Simulation summary

According to MS2, Au₂In₂Sb (P-3m1) (remark: doubtful: it includes the strain energy of another functional's geometry) has a ΔE_f of -0.11 eV/atom.

At the PET-OMat-S (machine-learned potential) level, ZrAl3-type Pd3In (I4/mmm) (+1% uniaxial strain along [001]) shows a volume per atom of 16.5 Å³/atom.

At the MACE-MPA-0 (machine-learned potential) level, Pd₉Ni₂Se (P4/mmm) shows an isotropic shear modulus μ (Hill approximation) of 41.10 GPa, a VRH Young's modulus of 112.6 GPa, a c11 of 181.6 GPa, a c12 of 130.3 GPa, a c13 of 125.9 GPa and a c33 of 171.3 GPa.

At the HSE06 level, Ga₈C₄S₂TeSe (Imm2) (fixed Sc₈C₄S₂TeSe cell) shows a DOS near E_F (about ±0.4 eV) of 0.131 states/eV per atom.

At the PBEsol level, CaCdCu₄O₆ (Pmm2) (fixed SrCaCu₄O₆ cell) shows a DOS near E_F (about ±0.4 eV) of 0.314 states/eV per atom.

According to r2SCAN, Zr2Ti2Ge3 (C2/m) has a volume per atom of 20.4 Å³/atom.

At the WC level, VAl₂ (I4/mmm) (remark: not the ground state) shows a net magnetic moment μ of 0.21 μB per atom.

According to LDA, CaPtPdGe₂ (I-4m2) (fixed CaCoPdGe₂ cell) has a DOS near E_F (about ±0.2 eV) of 0.553 states/eV per atom.

At the SevenNet-l3i5 (machine-learned potential) level, Hf₃TiC₂Se₂ (P-3m1) shows a ΔE_f of -1.15 eV/atom.

At the EAM (force field) level, Ta₅Mo (P-3m1) shows a bulk modulus of 203 GPa.

According to r2SCAN, AgIn8 (I4/mmm) has an a of 9.926 Å, a unit cell dimension c of 4.561 Å, a ρ_calc of 7.586 g/cc, an average nearest-neighbor distance of 3.202 Å, a minimum first-shell distance around In of 3.171 Å and a largest In–ligand distance in the first coordination shell of 3.438 Å.

According to PBEsol, TaRhPtZn (I-4m2) has a volume per atom of 14.6 Å³/atom.

At the MACE-MPA-0 (machine-learned potential) level, Zr2Pt7 (C2/m) shows an isotropic shear modulus μ (Hill approximation) of 65.33 GPa, a VRH Young's modulus of 176.0 GPa, a ν_H of 0.347, a longitudinal wave velocity of the polycrystalline aggregate of 4.107 km s⁻¹, a shear sound speed (polycrystalline) of 1.989 km s⁻¹ and a θ_D from elastic constants of 257.3 K.

At the PBEsol level, Cu₆In₂BiSb (P-6m2) shows a reflectance R at λ = 589 nm of 73.15 %, a refractive index at a wavelength of 589 nm of 2.004, an extinction coefficient at 589 nm of 4.565, a refractive index at a wavelength of 193 nm of 0.753 and an extinction coefficient at 193 nm of 2.023.

At the PBEsol level, CsScSe₂ (C2/c) (remark: without LO-TO splitting) shows a highest optical phonon frequency at Γ of 365 cm⁻¹.

According to PBEsol, MgInFeCl₆ (P312) has a volume per atom of 23.1 Å³/atom.